First-principles data

crystal & symmetry & method & CIELAB lightness & redness (a*) & CIE b* & CIELAB chroma C* \\
\hline
half-Heusler MgPtSb & - & r²SCAN & 55 & 36 & -4 & 36 \\
ScMgCo & Cmcm, orthorhombic & r²SCAN & 81 & 0.00 & 3 & 4 \\
CaMg14Hf & P4/mmm, tetragonal & r²SCAN & 90 & 1 & -1 & 1 \\
HfRhAs & Pnma, orthorhombic & r²SCAN & 76 & 4 & 1 & 4 \\
BaPtZn & P6_3/mmc, hexagonal & r²SCAN & 74 & 0.00 & 7 & 7 \\
BiNiTe & P3m1, trigonal & r²SCAN+rVV10 & 83 & -5 & 3 & 5 \\
YCoP & I4_1md, tetragonal & r²SCAN & 77 & -3 & 20 & 20 \\
TlCePdSe3 & P2_1/m, monoclinic & r²SCAN+rVV10 & 63 & 1 & 3 & 3 \\